Formula, Symmetry, Case, Theory, Remark, ω_max(Γ) [1/cm]
monoclinic Ge4S5Se3, "Pm, monoclinic", -, r2SCAN+D3(BJ), without LO-TO splitting, 386
tetragonal Sr2CaBN3, "P4/mmm, tetragonal", -, DFT (PBEsol), without LO-TO splitting, 1688
trigonal GaSnSb, "P-3m1, trigonal", "under uniaxial strain of +3% in the [1-100] direction, other dimensions fixed", MACE-MPA-0 (machine-learned potential), without LO-TO splitting, 198
tetragonal SrNi2As2, "I4/mmm, tetragonal", +1.5% (100) biaxial strain, r2SCAN meta-GGA, without LO-TO splitting, 242
tetragonal Ti2Sn, "I4/mmm, tetragonal", shear strain of +1.2% between the [001] and [100] directions, r2SCAN meta-GGA, without LO-TO splitting, 268
AlB2-type magnesium diboride, "P6/mmm, hexagonal", uniaxial strain ε = +1.5% along [11-20], r2SCAN meta-GGA, without LO-TO splitting, 705
B20 PtAl, P213, -0.8% biaxial strain in the (111) plane, HSE06 hybrid DFT, without LO-TO splitting, 355
monoclinic In4Al3P6Sb, "Cm, monoclinic", shear strain of +3% between the [001] and [010] directions, PET-OMAD-S (machine-learned potential), without LO-TO splitting, 422
monoclinic Ni4LiSb, "C2/m, monoclinic", -, r2SCAN meta-GGA, without LO-TO splitting, 497
monoclinic Ga2AlB3N2P4, "Cm, monoclinic", -, HSE06 hybrid DFT, without LO-TO splitting, 943
orthorhombic Cu2SnS3 (dicopper tin trisulfide), "Imm2, orthorhombic", under an applied pressure of 3 GPa, HSE06 hybrid DFT, without LO-TO splitting, 387
hexagonal NaLuO2, "P6_3/mmc, hexagonal", uniaxial strain ε = +2% along [1-100], r2SCAN meta-GGA, without LO-TO splitting, 513